crystal, system, method, remark, result
Ga-Zn-O in the amorphous phase (Ga:Zn at. ratio 2:1), "O atom (bonded to 1 Ga and 2 Zn; 3.38 Å from the defect) at an O vacancy holding one H (charge +1; as H on metal; the missing O was bonded to 3 Ga; nearest metals Ga at 1.7 Å, Ga at 2.1 Å, Ga at 3.0 Å, Ga at 3.0 Å and Zn at 3.1 Å)", LAK on r2SCAN geometries, such values missed their lab check; a learned potential made the glass, ¹⁷O quadrupolar coupling constant C_Q 5.08 MHz
Ga-Zn-O in the amorphous phase (Ga:Zn at. ratio 1:5), "O atom (bonded to 4 Zn; 2.91 Å from the defect) at interstitial H (charge +1; as a hydroxyl; nearest metals Zn at 2.5 Å, Zn at 2.6 Å, Zn at 2.6 Å, Zn at 2.7 Å and Zn at 2.7 Å)", LAK on r2SCAN geometries, such values missed their lab check; a learned potential made the glass; includes a lasting rearrangement of the glass, ¹⁷O quadrupolar coupling constant C_Q -2.40 MHz
In-Zn-O in the amorphous phase (In:Zn at. ratio 2:1), "O atom (bonded to 4 In at 2.12 to 2.38 Å), melt-quench model no. 4, without defects", HSE06 on r2SCAN geometries, such values missed their lab check; a learned potential made the glass, ¹⁷O quadrupolar coupling constant C_Q -1.87 MHz
In-Ga-O in the amorphous phase (In:Ga at. ratio 1:1), "O atom (bonded to 3 In at 2.09 to 2.16 Å), melt-quench model no. 5, without defects", r²SCAN, such values missed their lab check; a learned potential made the glass, ¹⁷O quadrupolar coupling constant C_Q 4.68 MHz; ηQ 0.84
In-Ga-O in the amorphous phase (In:Ga at. ratio 2:1), "O atom (bonded to 3 In and 1 Ga; 2.95 Å from the defect) at an O vacancy with one H 2.8 Å away (charge -1; as H on metal; the missing O was bonded to 2 In and 2 Ga; the metals nearest to the vacant site are In at 1.8 Å, Ga at 1.9 Å, In at 2.2 Å, Ga at 2.5 Å and Ga at 3.6 Å)", r²SCAN, "such values missed their lab check; a learned potential made the glass; metals trap two of the electrons, and in HSE06 such forms are almost never as stable as charge +1; includes a lasting rearrangement of the glass", ¹⁷O quadrupolar coupling constant C_Q 1.58 MHz; ηQ 0.63
amorphous In-Zn oxide (In:Zn = 1:2), "O atom (bonded to 1 In and 3 Zn; 2.73 Å from the defect) at an O vacancy holding two H (charge +2; as one H on metal and a hydroxyl; the missing O was bonded to 1 In and 3 Zn; nearest metals Zn at 1.7 Å, In at 1.9 Å, Zn at 2.2 Å, Zn at 2.7 Å and In at 3.3 Å)", r²SCAN, such values missed their lab check; a learned potential made the glass, ¹⁷O quadrupolar coupling constant C_Q -3.59 MHz; ηQ 0.80
In-Ga-O in the amorphous phase (In:Ga at. ratio 1:2), "O atom (neighbours Ga at 1.82 Å (which has 4 O), Ga at 1.83 Å (4 O), In at 2.32 Å (5 O); 3.37 Å from the defect) at an O vacancy holding one H (charge +1; as H on metal; the missing O was bonded to 1 In and 2 Ga; nearest metals Ga at 1.9 Å, In at 2.2 Å, Ga at 2.3 Å, Ga at 3.1 Å and Ga at 3.7 Å)", LAK on r2SCAN geometries, such values missed their lab check; a learned potential made the glass, ¹⁷O quadrupolar coupling constant C_Q 4.50 MHz; ηQ 0.42
a-InGaZnO (In:Ga:Zn = 3:2:1), "O atom (bonded to 3 In and 2 Zn; 2.32 Å from the defect) at an O vacancy (charge 0; the missing O was bonded to 2 In, 1 Ga and 1 Zn; nearest metals In at 1.7 Å, Ga at 1.8 Å, Zn at 2.2 Å, In at 2.4 Å and In at 3.4 Å)", HSE06 on r2SCAN geometries, "such values missed their lab check; a learned potential made the glass; the sign means little, as η is near 1", ¹⁷O quadrupolar coupling constant C_Q -1.82 MHz
amorphous In-Zn oxide (In:Zn = 5:1), "O atom (bonded to 3 In and 1 Zn at 1.99 to 2.23 Å), defect-free, quenched sample 3", r²SCAN, such values missed their lab check; a learned potential made the glass, ¹⁷O quadrupolar coupling constant C_Q 1.88 MHz; ηQ 0.52
a-InGaZnO (In:Ga:Zn = 2:3:1), "O atom (bonded to 2 Ga and 1 Zn; 2.38 Å from the defect) at an O vacancy (charge 0; the missing O was bonded to 2 In and 1 Ga; nearest metals Ga at 1.5 Å, In at 2.4 Å, In at 2.5 Å, Zn at 2.9 Å and Ga at 2.9 Å)", HSE06 on r2SCAN geometries, such values missed their lab check; a learned potential made the glass, ¹⁷O quadrupolar coupling constant C_Q 5.52 MHz
Ga-Zn-O in the amorphous phase (Ga:Zn at. ratio 1:1), "O atom (bonded to 1 Ga and 2 Zn; 3.76 Å from the defect) at interstitial H (charge +1; as a hydroxyl; nearest metals Ga at 2.4 Å, Zn at 2.7 Å, Ga at 2.8 Å, Zn at 2.8 Å and Ga at 3.4 Å)", r²SCAN, such values missed their lab check; a learned potential made the glass, ¹⁷O quadrupolar coupling constant C_Q 5.09 MHz; ηQ 0.48
In-Zn-O in the amorphous phase (In:Zn at. ratio 1:1), "O atom (bonded to 1 In and 2 Zn; 3.45 Å from the defect) at interstitial H (charge +1; as a hydroxyl; nearest metals In at 2.4 Å, Zn at 2.4 Å, In at 2.7 Å, Zn at 2.7 Å and In at 2.7 Å)", LAK on r2SCAN geometries, such values missed their lab check; a learned potential made the glass, ¹⁷O quadrupolar coupling constant C_Q -3.97 MHz